Simulation summary

Compound & Case & Method & Remark & TS bond length of the new H-Br bond [Å] & TS bond length of the new Zr-O bond [Å] & TS bond length of the scissile O-H bond [Å] & TS bond length of the scissile Zr-Br bond [Å] \\
\hline
hydroxylated HfO$_2$($\bar{1}$11) of the monoclinic phase, with 2.3 terminal and 2.3 bridging OH groups per nm² & reaction O-H* + ZrBr4 → O-ZrBr3* + HBr (first ligand exchange), 1.31 nm² cell & r²SCAN+rVV10 & other bonds change too & 1.53 & 2.22 & 1.54 & 3.56 \\